First-principles data

NbIr2B2 in C2/m, monoclinic | r²SCAN | density 13.50 g/cm³ | energy above competing phases 157 meV/atom | cohesive energy 7.04 eV/atom | states at Fermi level 0.38 per eV per atom
HfTiO4 in P2/c, no spin | r²SCAN | density 7.72 g/cm³ [lab value: HfTiO4 (Pbcn): density = 7.21 g/cm³]
CaTeO4 in Pbcn, orthorhombic | r²SCAN | density 4.63 g/cm³ | energy above competing phases -49 meV/atom | cohesive energy 4.58 eV/atom
SrRhAl4Ge2 in P4/mmm, tetragonal | r²SCAN | density 4.86 g/cm³ | energy above competing phases 16 meV/atom | cohesive energy 4.29 eV/atom | states at Fermi level 0.17 per eV per atom
VMo in Fd-3m, cubic | r²SCAN | density 8.48 g/cm³ | energy above competing phases 22 meV/atom | cohesive energy 5.26 eV/atom | states at Fermi level 0.78 per eV per atom
Mg5Pd5Sb in P3m1, trigonal | r²SCAN+rVV10 | density 6.92 g/cm³ | energy above competing phases 2 meV/atom | cohesive energy 3.78 eV/atom | states at Fermi level 0.38 per eV per atom
Ca4Y2Pb2CO in P4/mmm | revTPSS | density 5.55 g/cm³ | states at Fermi level 0.05 per eV per atom
YRuWO6 in Pna21, orthorhombic | r²SCAN | density 7.35 g/cm³ | energy above competing phases 51 meV/atom | cohesive energy 6.37 eV/atom
SrPo in Fm-3m, cubic | r²SCAN+rVV10 | density 6.23 g/cm³ | energy above competing phases -368 meV/atom | cohesive energy 3.96 eV/atom [lab value: density = 6.3 g/cm³ (halite type)]
Ti4ReN2 in I4/mmm, tetragonal | r²SCAN | density 7.81 g/cm³ | energy above competing phases 1 meV/atom | cohesive energy 6.43 eV/atom | states at Fermi level 0.38 per eV per atom
ScIrSe3 in Pna21, orthorhombic | r²SCAN+rVV10 | density 7.93 g/cm³ | energy above competing phases 175 meV/atom | cohesive energy 4.96 eV/atom
Zr4Au2B in Fd-3m, cubic | GGA-PBEsol | density 9.89 g/cm³ | energy above competing phases 92 meV/atom | states at Fermi level 1.03 per eV per atom